Relaxed structures from a DFT study of Si on Zr's site next to Si on Zr's site in ZrO2 (P21/c)

They can include metastable forms, forms that only their symmetry keeps from distorting, and reference structures, such as a clean host or a free molecule. Many lattices were held, and may come from another functional. Learned potentials proposed many of the starting structures, and made any amorphous part.

A supercell with the defect (48 O, 2 Si and 22 Zr atoms, charge +1, net moment 1 μB), relaxed in r2SCAN:
72
Lattice="-6.0151 5.2249 5.2704 -6.0151 -5.2249 5.2704 3.43 0 10.5114" pbc="T T T"
Si -2.186 -0.736 3.339
O -3.177 0.577 3.313
O -0.54 -0.888 3.467
Zr -4.674 2.359 4.203
O -2.88 -1.755 4.415
O -1.009 1.378 5.311
O -5.776 -1.234 5.373
O -0.502 -1.385 5.616
O -5.977 3.784 5.69
O -3.893 -3.572 5.999
O -3.878 1.614 5.95
Zr -2.26 -2.381 6.405
Zr -2.183 2.789 6.394
Zr -5.187 0.311 6.801
Zr 0.045 0.294 6.819
Zr -5.146 -4.963 6.857
O -3.464 -0.907 7.11
O -6.645 1.854 7.52
O -6.521 -3.657 7.708
O -1.556 1.349 7.849
O -1.097 -1.337 8.035
O -6.253 -1.139 8.053
O -4.398 0.981 8.637
O -4.272 -4.253 8.663
O -9.477 0.949 8.657
O 0.814 0.911 8.707
Zr -2.693 -0.206 8.993
Zr 2.492 -0.26 9.055
Zr -7.849 -0.233 9.063
Zr -5.572 2.486 9.42
Zr -5.585 -2.853 9.455
O -9.046 -1.697 9.785
O -3.867 -1.666 9.768
O -3.856 3.571 9.817
O -7.086 1.291 10.328
O -1.967 1.255 10.443
O -1.45 -1.285 10.62
O -6.697 -1.248 10.675
O -4.643 -3.599 11.288
O -4.73 1.677 11.272
O 0.432 1.659 11.306
Zr -3.041 -2.398 11.613
Zr -3.07 2.844 11.677
Zr -5.962 0.233 12.012
Zr -0.785 0.179 11.966
O 1.079 -1.256 12.283
O -4.254 -0.923 12.369
O -9.53 -0.997 12.466
O -4.288 4.266 12.47
O -2.377 -3.898 13.027
O -7.539 1.336 12.991
O -2.209 1.309 13.071
O -1.882 -1.358 13.252
O -7.086 -1.337 13.302
O -1.932 3.885 13.411
O -5.17 0.929 13.879
Zr -3.507 -0.238 14.231
Zr -8.659 -0.228 14.271
Zr -1.297 -2.87 14.649
Zr -6.394 2.381 14.649
Zr -6.426 -2.823 14.72
O -4.709 -1.689 14.998
O -4.633 3.402 15.104
O -2.794 -4.001 15.642
O -2.957 1.349 15.639
O -7.874 1.278 15.661
O -7.514 -1.284 15.978
O -5.448 1.667 16.536
Si -3.981 2.653 16.604
Zr -3.911 -2.336 16.9
Zr -6.782 0.264 17.308
O -5.168 -0.938 17.676

A supercell with the defect (48 O, 2 Si and 22 Zr atoms, charge +1, net moment 1 μB), relaxed in HSE06:
72
Lattice="-6.0151 5.2249 5.2704 -6.0151 -5.2249 5.2704 3.43 0 10.5114" pbc="T T T"
Si -2.165 -0.792 3.317
O -3.129 0.518 3.259
O -0.529 -0.918 3.497
Zr -4.759 2.45 4.266
O -2.877 -1.783 4.41
O -0.994 1.4 5.325
O -5.793 -1.243 5.381
O -0.509 -1.377 5.609
O -5.946 3.77 5.636
O -3.89 1.611 5.936
O -3.89 -3.569 5.99
Zr -2.263 -2.38 6.405
Zr -2.193 2.785 6.389
Zr -5.18 0.303 6.802
Zr 0.048 0.311 6.82
Zr -5.126 -4.94 6.852
O -3.465 -0.918 7.119
O -6.624 1.847 7.507
O -6.495 -3.647 7.698
O -1.554 1.348 7.851
O -1.108 -1.34 8.037
O -6.272 -1.132 8.059
O -9.483 0.947 8.648
O -4.388 0.979 8.625
O -4.267 -4.244 8.651
O 0.815 0.933 8.687
Zr -2.687 -0.207 8.996
Zr 2.47 -0.249 9.042
Zr -7.866 -0.243 9.07
Zr -5.559 2.467 9.424
Zr -5.579 -2.848 9.458
O -9.071 -1.683 9.807
O -3.871 -1.653 9.778
O -3.858 3.572 9.823
O -7.076 1.285 10.322
O -1.965 1.264 10.45
O -1.455 -1.276 10.635
O -6.717 -1.245 10.681
O -4.637 -3.598 11.275
O 0.437 1.646 11.284
O -4.728 1.671 11.265
Zr -3.044 -2.387 11.61
Zr -3.079 2.85 11.673
Zr -5.964 0.235 12.014
Zr -0.786 0.197 11.995
O 1.118 -1.317 12.268
O -4.261 -0.925 12.381
O -9.533 -0.992 12.473
O -4.305 4.268 12.47
O -2.37 -3.881 13.017
O -7.534 1.34 12.984
O -2.189 1.342 13.099
O -7.103 -1.338 13.306
O -1.901 -1.349 13.263
O -1.957 3.922 13.395
O -5.173 0.937 13.866
Zr -3.519 -0.24 14.234
Zr -8.667 -0.23 14.267
Zr -1.3 -2.873 14.643
Zr -6.432 -2.819 14.728
Zr -6.394 2.38 14.651
O -4.724 -1.673 15.016
O -4.628 3.394 15.101
O -2.785 -4.01 15.632
O -2.975 1.333 15.649
O -7.87 1.279 15.654
O -7.528 -1.284 15.979
O -5.454 1.643 16.518
Si -3.997 2.624 16.605
Zr -3.922 -2.335 16.904
Zr -6.789 0.259 17.31
O -5.185 -0.956 17.694

A supercell with the defect (48 O, 2 Si and 22 Zr atoms, charge +1, net moment 1 μB), relaxed in PBEsol:
72
Lattice="-6.0151 5.2249 5.2704 -6.0151 -5.2249 5.2704 3.43 0 10.5114" pbc="T T T"
Si -2.187 -0.728 3.338
O -3.193 0.588 3.31
O -0.529 -0.896 3.439
Zr -4.684 2.362 4.212
O -2.883 -1.756 4.421
O -1.006 1.38 5.315
O -5.779 -1.233 5.374
O -0.502 -1.39 5.631
O -5.966 3.787 5.665
O -3.891 -3.56 6.001
O -3.879 1.622 5.959
Zr -2.245 -2.367 6.406
Zr -2.176 2.794 6.398
Zr -5.187 0.316 6.808
Zr 0.045 0.288 6.818
Zr -5.134 -4.95 6.855
O -3.459 -0.898 7.113
O -6.631 1.857 7.523
O -6.513 -3.652 7.708
O -1.552 1.347 7.851
O -1.098 -1.336 8.045
O -6.255 -1.143 8.052
O -4.402 0.977 8.647
O -4.272 -4.259 8.668
O -9.474 0.947 8.66
O 0.817 0.905 8.709
Zr -2.693 -0.208 8.994
Zr 2.498 -0.263 9.052
Zr -7.851 -0.245 9.066
Zr -5.583 2.485 9.433
Zr -5.581 -2.856 9.461
O -9.047 -1.701 9.788
O -3.867 -1.668 9.769
O -3.855 3.563 9.815
O -7.087 1.284 10.334
O -1.968 1.257 10.444
O -1.456 -1.281 10.619
O -6.697 -1.249 10.675
O -4.643 -3.597 11.29
O -4.73 1.681 11.28
O 0.431 1.662 11.305
Zr -3.04 -2.392 11.614
Zr -3.064 2.851 11.677
Zr -5.965 0.239 12.015
Zr -0.798 0.19 11.966
O 1.073 -1.247 12.269
O -4.256 -0.92 12.368
O -9.518 -0.984 12.46
O -4.278 4.277 12.463
O -2.374 -3.894 13.03
O -7.535 1.341 12.996
O -2.214 1.314 13.073
O -1.886 -1.357 13.252
O -7.086 -1.341 13.302
O -1.928 3.886 13.404
O -5.174 0.92 13.886
Zr -3.507 -0.247 14.231
Zr -8.656 -0.237 14.272
Zr -6.402 2.371 14.649
Zr -1.298 -2.873 14.652
Zr -6.424 -2.835 14.721
O -4.707 -1.696 14.997
O -4.635 3.397 15.088
O -2.79 -4.003 15.642
O -2.955 1.34 15.642
O -7.877 1.276 15.665
O -7.514 -1.282 15.975
O -5.459 1.669 16.536
Si -3.978 2.653 16.595
Zr -3.908 -2.329 16.9
Zr -6.787 0.268 17.312
O -5.168 -0.935 17.677

A supercell with the defect (48 O, 2 Si and 22 Zr atoms, charge +1, net moment 1 μB), relaxed in RPBE:
72
Lattice="-6.0151 5.2249 5.2704 -6.0151 -5.2249 5.2704 3.43 0 10.5114" pbc="T T T"
Si -2.187 -0.697 3.349
O -3.196 0.627 3.34
O -0.529 -0.874 3.437
Zr -4.722 -2.87 4.139
Zr -4.615 2.306 4.166
O -2.883 -1.73 4.424
O -1.028 1.354 5.295
O -5.763 -1.225 5.37
O -0.495 -1.392 5.628
O -5.992 3.806 5.719
O -3.892 -3.569 6.005
O -3.867 1.615 5.957
Zr -2.253 -2.371 6.409
Zr -2.173 2.795 6.396
Zr -5.191 0.321 6.801
Zr 0.041 0.284 6.821
Zr -5.152 -4.963 6.86
O -3.465 -0.9 7.106
O -6.657 1.85 7.532
O -6.549 -3.667 7.717
O -1.559 1.35 7.845
O -1.092 -1.336 8.043
O -6.239 -1.147 8.049
O -4.403 0.986 8.646
O -4.273 -4.254 8.672
O 0.813 0.893 8.726
O -9.468 0.952 8.663
Zr -2.703 -0.209 8.995
Zr 2.507 -0.269 9.065
Zr -7.837 -0.231 9.058
Zr -5.582 2.495 9.422
Zr -5.595 -2.862 9.456
O -9.03 -1.701 9.77
O -3.871 -1.672 9.762
O -3.856 3.569 9.812
O -7.093 1.289 10.331
O -1.973 1.251 10.434
O -1.45 -1.291 10.614
O -6.68 -1.253 10.672
O -4.654 -3.598 11.302
O -4.726 1.676 11.279
O 0.428 1.667 11.32
Zr -3.043 -2.401 11.616
Zr -3.061 2.846 11.683
Zr -0.789 0.175 11.948
Zr -5.961 0.237 12.011
O 1.048 -1.218 12.283
O -4.251 -0.922 12.36
O -9.528 -0.998 12.456
O -4.275 4.268 12.468
O -2.384 -3.905 13.033
O -7.545 1.336 12.995
O -2.221 1.295 13.052
O -1.869 -1.36 13.248
O -7.075 -1.337 13.3
O -1.912 3.866 13.421
O -5.169 0.924 13.889
Zr -3.5 -0.241 14.229
Zr -8.657 -0.234 14.27
Zr -6.4 2.373 14.648
Zr -6.421 -2.832 14.715
O -4.699 -1.699 14.983
O -4.639 3.402 15.094
O -2.799 -3.992 15.645
O -2.941 1.357 15.63
O -7.885 1.273 15.665
O -7.504 -1.286 15.977
O -5.452 1.672 16.544
Si -3.971 2.662 16.597
Zr -3.902 -2.332 16.897
Zr -6.783 0.266 17.309
O -5.159 -0.931 17.663
